DFT results

Task: estimate the PBEsol ΔSCF on r2SCAN+rVV10 geometries result for a surface As atom (bonded to 2 Ga and In, and to Si of the adsorbate; 0.5 Å below the adsorbate-free surface's top heavy atom) beside reacted SiCl4 (split into Cl3Si (on As) and Cl (on Ga)) on pristine In₀.₅Ga₀.₅As (110) facet (areal coverage of 0.69 per square nanometer) (remark: its lab check passed, but had no case like this; the alloy is an ordered stand-in; other products may be lower).
Answer: arsenic 3d5/2 core-electron binding energy shift (ΔCEBE) from the same level in the substrate 0.58 eV

Q: What does r2SCAN ΔSCF on r2SCAN+rVV10 geometries give for an As atom (bonded to 3 H, and to Co of the surface) of intact adsorbed AsH3 on Co(0001) (clean surface) (areal coverage of 1.19 per square nanometer) (remark: not checked against measurements; at best metastable, as a reacted form is lower)?
A: The E_B(As 3d5/2) + Φ(adsorbate-free surface) − E_B(As 3d5/2 of As bonded to 3 H in gas-phase AsH₃) is -1.49 eV, the arsenic 3d5/2 chemical shift (initial-state part, relative to arsenic bonded to 3 H in AsH₃ vapour, after adding the work function of the surface without adsorbates) is 1.79 eV and the final-state (FS) term of the As 3d5/2 CLS (ref. As bound to 3 H in AsH₃ gas, adsorbate-free surface WF added) is -3.28 eV.